[TPSS] rutile germanium(IV) oxide(101) surface, 7.3 Å thick: CBM depth below vacuum = 5.11 eV
[LDA] monoclinic Al2CoRu(001) surface (No. 4), 9.3 Å thick: γ_surf = 2.64 J/m^2
[LAK] rhombohedral ZrHf2S6 (No. 148), 2D sheet, number of layers: 2: IP = 6.82 eV
[PBE] hexagonal CrMo3N4 (No. 187), neutral H interstitial, 32-atom host supercell, chemical potentials taken from the elemental phases (remark: doubtful: it includes the strain energy of another functional's geometry): formation energy E_f = 1.68 eV
[PBE+D3(BJ)] trigonal ZrHfSe4 (No. 164), neutral Cu interstitial, 24-atom host supercell, chemical potentials taken from the elemental phases: formation energy E_f = 0.27 eV
[PET-OMat-S (machine-learned potential)] TiMoNi4 (C2/m): volume = 12.3 Å³/atom
[PET-OMat-S (machine-learned potential)] ZnHgSTe (R3m): volume = 28.2 Å³/atom
[PBEsol] Sc2AlInN4 (Pmm2): theoretical band gap Eg = 1.19 eV
[PBEsol] hexagonal NbTa2N3(10-10) surface (No. 190), 13.5 Å thick: density of states within about 0.2 eV of the Fermi energy = 0.379 states/eV per atom
[MACE-MPA-0 (machine-learned potential)] orthorhombic FeKCl3(001) surface (No. 62), 7.1 Å thick: γ_surf = 0.23 J/m^2
[PBEsol] trigonal SnSi5C6 (No. 156), N-for-C substitution (site 2 of 6), substituted fraction x = 1/24: substitution energy E_sub = -0.41 eV
[PBE+rVV10L] hexagonal MoTaS2Se2 (No. 187) (remark: doubtful): density of states within about 0.4 eV of the Fermi energy = 0.400 states/eV per atom
[PBE] PbCdSeTe (R3m), (11-20) surface, 6.5 Å film: IP = 4.96 eV
[PBEsol] monoclinic Ge5S2Te3 (No. 8): cell parameter a = 7.203 angstrom, b = 4.020 angstrom, c = 16.34 angstrom, conventional unit cell angle β = 97.30 degrees
[EAM (force field)] L12 PtPd3 (No. 221): bulk modulus = 240 GPa
[HSE06@PBE] orthorhombic tridymite (SiO2) (C2221), (110) surface, 13.2 Å film: CBM depth below vacuum = 4.34 eV; vs observed: SiO2 (phase not stated): electron affinity 0.9 eV